formula & space group & system & functional & vacuum work function [eV] \\
\hline
SrIr$_{2}$In$_{2}$ & I4/mmm, tetragonal & (102) face & r2SCAN+rVV10 & 3.6 \\